Calculated properties

| crystal | space group | system | method | result |
|---|---|---|---|---|
| CsBeBr3 | R3m, #160 | - | r2SCAN0 | theoretical widest gap near the Fermi level 6.683 eV; theoretical gap between filled and empty levels 6.683 eV |
| MgCu2GeTe4 | I-42m, #121 | - | hybrid DFT (HSE06) | theoretical widest gap near the Fermi level 0.959 eV; theoretical gap between filled and empty levels 0.959 eV |
| MgCd3Zn2O6 | Cm, #8 | In(Cd) (site 1 of 3), on 1 of 6 sublattice sites | hybrid DFT (HSE06) | theoretical widest gap near the Fermi level 1.296 eV; theoretical gap between filled and empty levels 0.000 eV |
| monoclinic CaGe2O5 | - | Nb(Ge) (6-fold site), on 1 of 8 sublattice sites | hybrid DFT (HSE06) | theoretical widest gap near the Fermi level 3.299 eV; theoretical gap between filled and empty levels 1.490 eV; net spin moment of the cell 1 μB; largest spin moment on one atom 0.535 μB |
| Ti2PtNiGe2 | P-4m2, #115 | - | DFT (r2SCAN) | theoretical widest gap near the Fermi level 0.439 eV; theoretical gap between filled and empty levels 0.439 eV |
| NiN2S2 | C2/m, #12 | - | HSE06+D3(BJ) | theoretical widest gap near the Fermi level 0.979 eV; theoretical gap between filled and empty levels 0.979 eV |
| Rb2OsO2F4 | C2/m, #12 | N(O), on 1 of 8 sublattice sites | hybrid DFT (HSE06) | theoretical widest gap near the Fermi level 2.149 eV; theoretical gap between filled and empty levels 2.149 eV; net spin moment of the cell 1 μB; largest spin moment on one atom 0.560 μB |
| CsCuSe | Cmcm, #63 | neutral V(Se), supercell of 36 atoms | HISS | theoretical widest gap near the Fermi level 2.111 eV; theoretical gap between filled and empty levels 2.111 eV |